Crystal; System; Functional; Remark; Result
slab of Si(100)-(2×1) with the dimer atoms capped by one OH each along one side of the row and one H each along the other, and 0.8 OH per nm² subsequently exchanged for F; recoil ejection of SiF from the surface, surface-normal impulse toward the vacuum on all of SiF, linked to the slab by 3 Si–Si bonds, its Si located 2.11 Å below the uppermost atom, 1.18 nm² cell at 0 K; PBEsol on r²SCAN geometries; the same calculation in r2SCAN missed its lab check on differences between elements' cohesive energies; energy to remove a neutral SiF fragment to infinity without any relaxation 6.37 eV
bare amorphous HfO₂ plus 5.0 HCl/nm²; recoil ejection of HfCl3 from the surface, outward normal recoil on the HfCl₃ moiety as a whole, bridging ligands shared with neighbours included, surface coordination 3 Hf-O/2 Cl-Hf, Hf 2.27 Å down from the highest atom, 1.19 nm² surface cell, 0 K; r²SCAN+rVV10 on r²SCAN geometries; "not checked against measurements; a learned potential made the glass"; energy to remove a neutral HfCl₃ fragment to infinity without any relaxation 13.58 eV
amorphous InGaZnO₄ with 2 Cl substituted for each O at 0.9 per nm², from the bare surface; recoil ejection of ZnCl from the surface, kick along the outward surface normal applied to ZnCl as a unit, bridging ligands included, 2 Zn-O, 1 Zn-Cl and 1 Cl-Zn surface bonds, Zn 1.37 Å beneath the topmost atom, 1.16 nm² supercell, T = 0 K; HSE06 on r²SCAN geometries; "not checked against measurements; a learned potential made the glass"; energy to remove a neutral ZnCl fragment to infinity without any relaxation 6.51 eV
clean TiN(100) after substituting O for N at 5.6 nm⁻²; recoil ejection of TiO2 from the surface, outward normal recoil on the TiO₂ moiety as a whole, bridging ligands shared with neighbours included, surface coordination 3 Ti-N/8 O-Ti, Ti 0.27 Å down from the highest atom, 0.71 nm² surface cell, 0 K; r²SCAN; not checked against measurements; energy to remove a neutral TiO₂ fragment to infinity without any relaxation 16.50 eV
reconstructed F-terminated a-Al₂O₃ surface; recoil ejection of AlF from the surface, outward normal recoil on the AlF moiety as a whole, bridging ligands shared with neighbours included, surface coordination 3 Al-O/1 F-Al, Al 2.74 Å down from the highest atom, 1.11 nm² surface cell, 0 K; PBEsol on r²SCAN geometries; "not checked against measurements; a learned potential made the glass"; energy to remove a neutral AlF fragment to infinity without any relaxation 12.79 eV
initially bare MgO(100), then modified (O replaced by 2 Cl: 0.7 per nm²); recoil ejection of Mg from the surface, kick along the outward normal to the Mg atom, which has 4 Mg-O and 1 Mg-Cl bonds to the surface and lies 2.45 Å below the highest atom, 1.41 nm² cell at 0 K; HSE06 on r²SCAN geometries; not checked against measurements; energy cost of removing a neutral magnesium atom with all atomic positions fixed 10.59 eV
Si₀.₅Ge₀.₅(100) (2×1), H-capped on every dimer atom, with 13.1 nm⁻² of extra O added; recoil ejection of H from the surface, outermost H atom with 1 H-O bond to the surface, recoil along the outward surface normal, 1.22 nm² cell, 0 K; PBEsol on r²SCAN geometries; not checked against measurements; energy cost of removing a neutral hydrogen atom with all atomic positions fixed 5.23 eV
initially bare Al(100), then modified (added Cl: 6.3 per nm²); recoil ejection of AlCl from the surface, kick along the outward normal to the group fragment of 1 Al and 1 Cl as a whole with ligands that it shared with its neighbours, which has 7 Al-Al and 1 Cl-Al bonds to the surface and whose Al lies 5.03 Å below the highest atom, 1.27 nm² cell at 0 K; r²SCAN; this method missed its lab check on differences between elements' cohesive energies; frozen-atom removal energy (to take neutral fragment of 1 Al and 1 Cl far away with every atom frozen) 4.11 eV
bare 4H-SiC(11-20); recoil ejection of Si from the surface, outward normal impulse on the silicon atom, bound to the surface via 3 carbon neighbors and recessed 0.23 Å from the highest atom, 1.07 nm² simulation cell at 0 K; RPBE on r²SCAN geometries; not checked against measurements; energy cost of removing a neutral silicon atom with all atomic positions fixed 10.21 eV
initially bare Cu(110), then modified (added Br: 5.6 per nm²); recoil ejection of Br from the surface, kick along the outward normal to the Br atom, which has 2 Br-Cu bonds to the surface and is outermost, 0.72 nm² cell at 0 K; r²SCAN+rVV10 on r²SCAN geometries; the same calculation in r2SCAN missed its lab check on differences between elements' cohesive energies; energy cost of removing a neutral bromine atom with all atomic positions fixed 3.57 eV
hydroxylated m-ZrO₂ (001) with bridging OH at 7.5 per nm²; recoil ejection of H from the surface, outermost H atom with 1 H-O bond to the surface, recoil along the outward surface normal, 1.07 nm² cell, 0 K; HSE06 on r²SCAN geometries; not checked against measurements; energy cost of removing a neutral hydrogen atom with all atomic positions fixed 5.18 eV
p(2×2)-reconstructed Ge(100) slab (initially adsorbate-free, tilted dimers) with F added at a surface density of 3.1 nm⁻²; recoil ejection of GeF from the surface, surface-normal impulse toward the vacuum on all of GeF, linked to the slab by 3 Ge–Ge bonds, its Ge located 1.67 Å below the uppermost atom, 1.28 nm² cell at 0 K; r²SCAN+rVV10 on r²SCAN geometries; the same calculation in r2SCAN missed its lab check on differences between elements' cohesive energies; energy to remove a neutral GeF fragment to infinity without any relaxation 4.72 eV
adsorbate-free GaN(101̄0); recoil ejection of Ga from the surface, 0.99 nm² cell at 0 K, Ga with 3 Ga-N bonds to the surface lying 0.26 Å below the highest atom, kick at 25° from the outward normal and a random open azimuth; r²SCAN; not checked against measurements; energy cost of removing a neutral gallium atom with all atomic positions fixed 8.93 eV
monolayer of MoS2, then modified (S replaced by Cl: 2.9 per nm²); recoil ejection of Mo from the surface, kick along the outward normal to the Mo atom, which has 4 Mo-S and 2 Mo-Cl bonds to the surface and lies 1.90 Å below the highest atom, 1.40 nm² cell at 0 K; PBEsol on r²SCAN geometries; not checked against measurements; energy cost of removing a neutral molybdenum atom with all atomic positions fixed 10.55 eV
SiO₂ α-quartz (0001) with 9.7 Q2 silanols per nm², subsequently modified by adding 4.2 HCl per nm²; recoil ejection of Cl from the surface, kick along the outward normal to the Cl atom, which has no covalent bonds to the surface and lies 1.03 Å below the highest atom, 1.44 nm² cell at 0 K; HSE06 on r²SCAN geometries; "not checked against measurements; it's an ion on the surface but leaves neutral, so this includes moving an electron"; energy cost of removing a neutral chlorine atom with all atomic positions fixed 5.63 eV
bare In0.5Ga0.5As(110); recoil ejection of In from the surface, kick along the outward normal to the In atom, which has 3 In-As bonds to the surface and lies 0.71 Å below the highest atom, 1.46 nm² cell at 0 K; RPBE on r²SCAN geometries; not checked against measurements; energy cost of removing a neutral indium atom with all atomic positions fixed 4.43 eV